Calculated properties

Q: What does r²SCAN give for CsRbLi3Br5 in Cm?
A: The electron effective mass is 0.38 m0.

Q: What does AM05 give for MgHgZn2Se4 in I-42m?
A: The electron effective mass is 0.10 m0.

Task: estimate the PBEsol result for Sr2AuO2Br in R-3m.
Answer: electron effective mass 0.59 m0

Task: estimate the r²SCAN result for Cu2CdSiS2Te2 in Fmm2 (remark: doubtful).
Answer: electron effective mass 0.19 m0

Q: What does GAM give for Li2MgZnAs2 in P-4m2?
A: The electron effective mass is 0.08 m0.

Q: What does LDA give for Ca5As5P3 in Cm?
A: The electron effective mass is 0.41 m0.

Q: What does SG4 give for Ca5S4Se in I4/mmm (remark: doubtful)?
A: The electron effective mass is 0.39 m0.

Task: estimate the LDA result for BaSr2SiO5 in Fmmm (remark: doubtful).
Answer: electron effective mass 0.41 m0

Q: What does optB86b-vdW give for Li2Mg2AlGaO6 in C2?
A: The electron effective mass is 0.40 m0.

Task: estimate the r²SCAN result for CdGaAlSeS2Te in P1.
Answer: electron effective mass 0.22 m0

Task: estimate the rev-vdW-DF2 result for Rb2CaMgF6 in Fm-3m.
Answer: electron effective mass 0.48 m0

Q: What does LDA give for Pb3SSe2 in P-3m1 (remark: doubtful: the gap is so narrow that the bands may be inverted)?
A: The electron effective mass is 0.11 m0.

Q: What does BEEF-vdW give for Ba2Ag5BiSe3S3 in Cm?
A: The electron effective mass is 0.55 m0.

Q: What does TM give for YSi2NbO8 in I-4m2 (remark: doubtful)?
A: The electron effective mass is 2.22 m0.

Q: What does PBEsol give for Ba4PbTeSe4 in I4/m (remark: doubtful)?
A: The electron effective mass is 0.44 m0.

Q: What does AM05 give for RbBaP in P63/mmc?
A: The electron effective mass is 0.28 m0.

Q: What does r2SCAN+D3(BJ) give for Ba2AlO3Br in P4/nmm?
A: The electron effective mass is 0.67 m0.

Task: estimate the vdW-DF-cx result for Mg6TeS5 in Pm.
Answer: electron effective mass 0.24 m0

Task: estimate the PBEsol result for Ba3Sr5Si16 in Pm.
Answer: electron effective mass 0.32 m0

Q: What does BEEF-vdW give for CuGaCl4 in I-4?
A: The electron effective mass is 0.58 m0.

Task: estimate the AM05 result for Na4Be4As3P in I4mm (remark: doubtful).
Answer: electron effective mass 0.38 m0

Q: What does N12 give for rubidium aluminate (RbAlO2) in I-42d?
A: The electron effective mass is 0.40 m0.

Q: What does PBEsol give for Pb3SnSTe3 in R3m (remark: doubtful: the gap is so narrow that the bands may be inverted)?
A: The electron effective mass is 0.12 m0.

Task: estimate the PBEsol result for Li2MgCl4 in Cmmm.
Answer: electron effective mass 0.40 m0

Q: What does r²SCAN give for Ba3MgSe4 in Pm-3m?
A: The electron effective mass is 0.16 m0.

Q: What does GAM give for IrGaS in Pmn21 (remark: doubtful)?
A: The electron effective mass is 0.80 m0.

Task: estimate the PBEsol result for Na6AsPS8 in Pm (remark: doubtful).
Answer: electron effective mass 1.86 m0

Q: What does mBEEF give for Ca4Cl3FAt4 in I-42m?
A: The electron effective mass is 0.30 m0.

Q: What does PBEsol give for Li6OTe2 in P-3m1?
A: The electron effective mass is 0.61 m0.

Q: What does r²SCAN give for MgCd2HgSe4 in I-42m?
A: The electron effective mass is 0.11 m0.

Task: estimate the r²SCAN result for As4O7 in P-1.
Answer: electron effective mass 1.38 m0

Q: What does HSEsol give for lithium thioindate (LiInS2) in P3m1?
A: The electron effective mass is 0.54 m0.